DFT results

Formula  Space group  Functional  Remark  Result  measured
BiSb3Te6  R-3m  r2SCAN+D4  -  average volume per atom 34 A^3/atom  -
Ti4SiN2 (023) surface  Cmcm  r2SCAN meta-GGA  -  surface formation energy 2.2 J m⁻²  -
ε-Ag2V4O11 (100) surface  -  r2SCAN meta-GGA  -  ionization potential 6.7 eV  -
TaNb3Te8  P-6m2  r2SCAN+rVV10  -  compression modulus 33 GPa  -
Ca3Ni8Pt  R-3m  r2SCAN meta-GGA  -  shear modulus μ 55 GPa; Young's modulus (Y) 144 GPa  -
MoCr47C48  P-62m  r2SCAN meta-GGA  metallic, and in good metals electrons carry most of the heat  average sound velocity v_m 6.89 km s⁻¹; longitudinal sound velocity along the fastest direction 11.41 km s⁻¹; slowest speed of sound in any crystal direction 5.72 km s⁻¹; polycrystalline specific acoustic impedance ρv_L 67.9 MRayl; amorphous limit of the lattice thermal conductivity at 300 K from the Cahill model 1.82 W/mK  -
Pt2S3  Pmmn  r2SCAN+rVV10  -  average volume per atom 22 A^3/atom  -
Cs2GeSe3  C2/m  HSE06 hybrid DFT  -  calculated E_g (direct) 2.77 eV; calculated band gap in the presence of spin-orbit coupling 2.66 eV  -
RhAl2  Fd-3m  r2SCAN meta-GGA  -  formation energy of the most stable exchange antisite pair 1.51 eV  -
SmMoO4Br  C2/m  r2SCAN+rVV10  4f moments left out  magnetic moment per atom 0.0 Bohr magnetons per atom  -
Bi3O4Cl  C2/c  a search for surface states (r2SCAN)  -  calculated in-gap extent of unoccupied surface states below the bulk CBM 0.00 eV; calculated intrusion of filled surface bands into the bulk gap 0.05 eV; calculated energy range of the band gap covered by surface states 0.05 eV  -
Zn2SiO4  Pbca  DD-r2SCANH with spin-orbit coupling  -  calculated E_gap 6.3 eV  Zn2SiO4 (willemite, R-3): band gap 5.4 eV